We ran r²SCAN on Na$_2$SrGeS$_4$ (Fmm2) and found that its net magnetization is 0.00 Bohr magnetons per atom.
When TmYBi$_2$ (I4$_1$/amd) is calculated with r²SCAN (remark: 4f moments left out), the net magnetization is 0.00 Bohr magnetons per atom.
When Rb$_6$IrAu$_5$Sb$_4$ (P2/m) is calculated with r2SCAN+rVV10, the net magnetization is 0.00 Bohr magnetons per atom.
When La$_3$Pd$_3$Sn$_2$ (Cmcm) is calculated with r²SCAN (remark: the magnetic order is undecided), the net magnetization is 0.08 Bohr magnetons per atom.
When SrAlTaO$_5$ (C2/c) is calculated with HSE06, the net magnetization is 0.00 Bohr magnetons per atom.
We ran r²SCAN on Hf8Ge3Si5O32 (P-4) and found that its net magnetization is 0.00 Bohr magnetons per atom.
We ran r2SCAN+U+rVV10 on TlFe(CO$_3$)(SeO$_3$) (P31c) and found that its net magnetization is 0.00 Bohr magnetons per atom.
We ran r²SCAN on Bi$_2$Cu$_4$Sc$_3$O$_6$ (P$\bar{3}$m1) and found that its net magnetization is 0.00 Bohr magnetons per atom.